Computed values

With DFT (r2SCAN), we obtain for Zr3Ni4Si4 (Immm) a L* of 75, a color coordinate a* of 0.00, a b* coordinate in CIELAB colour space of 2 and a CIE 1976 a,b chroma of 2.
With r2SCAN+rVV10, we obtain for the 189Os Mössbauer spectrum of Tl2OsBr6 (I4/mmm) an Os Mössbauer isomer shift with respect to the ¹⁸⁹Ir source of 0.99 mm/s.
With DFT (r2SCAN), we obtain for tetragonal intermetallic EuMn₄Al₈ (I4/mmm) an average Bader charge of Eu of 1.17 e, an average Bader charge of Mn of -0.80 e and an average Bader charge of Al of 0.25 e.
With r2SCAN shifted to the HSE06 gap with spin–orbit coupling, we obtain for tetragonal Bi₂LaO₄At (P4/mmm) a calculated absorption edge offset above E_g of 0.04 eV, a direct-transition absorption onset at α = 10 × 10⁴ cm⁻¹ of 1.71 eV, an α_direct at λ = 589 nm of 8.6 per μm and a limiting efficiency of a 0.5-micrometre-thick solar cell based on the direct absorption spectrum of 17.6 %.
With DFT (r2SCAN), we obtain for tetragonal intermetallic Mg₅Ag₄ (I4/mmm) a ⟨V_Bader⟩(Mg) of 9.5 Å^3 and a ⟨V_Bader⟩(Ag) of 30.0 Å^3.
Calculations on monoclinic C₁₂H₁₁N₃ (P2₁) with r2SCAN+rVV10 yield an E_f of 0.05 eV/atom.
With DFT (r2SCAN), we obtain for Ca2Au7Al12 (P-3) an average Bader charge of Ca of 1.43 e, an average Bader charge of Au of -3.28 e and an average Bader charge of Al of 1.68 e.
With DFT (r2SCAN), we obtain for orthorhombic rubidium thallium fluoride (RbTlF₂) (Pmc2₁) a calculated energy gap of 3.33 eV.